Simulation summary

amorphous SiO2 with 4.1 OH per nm², ZrCl4 adsorbed on a full inhibitor layer of (dimethylamino)trimethylsilane (bound by SiMe3(NMe2) + H* → SiC3H9* + C2H7N; 2.8 per nm²), less one molecule per cell,, 1.45 nm² cell, gas at 10 Pa | transition-state theory on ωB97M-V//r²SCAN+rVV10 (remark: not checked against measurements; one patch of a glass that a learned potential made; the slab has a lower form; with estimated vibrations) | log10 of the equilibrium fractional coverage by the intact molecule, ignoring reactions (250 °C) -2.8